{"formula": "orthorhombic In2Te3(130) slab", "sg": "Imm2, No. 44", "case": "top layer In, then Te, from the bulk band edges", "xc": "r²SCAN+rVV10", "ionization potential [eV]": 5.42}
{"formula": "rhombohedral O6PtSr4(01-12) slab", "sg": "R-3c, No. 167", "case": "top layer half a plane of Sr, then O, from the bulk band edges", "xc": "r²SCAN", "ionization potential [eV]": 1.82}